First-principles data

When Cs2 La1 Pu1 S4 in P2/m is calculated with r2SCAN+rVV10, the electron m* (∥ b) is 3.1 mₑ and the effective mass mn* for electrons 10° away from [101] is 22 mₑ. When Cs2NiMnS4 in Fddd is calculated with r2SCAN+rVV10, the maximum integrated spin magnetization within an atomic sphere is 2.77 Bohr magnetons. We ran r2SCAN+rVV10 on C₁₄H₁₂F₂O₈Zn in C2/c and found that its energy above hull (E_hull) is 197 meV atom⁻¹, its atomisation energy per atom is 5.04 eV atom⁻¹ and its mass per unit volume is 1.99 g/cm^3. When Mn1 Ru4 Zr5 in P4/mmm is calculated with r2SCAN meta-GGA, the Mn magnetic moment is 3.43 Bohr magnetons.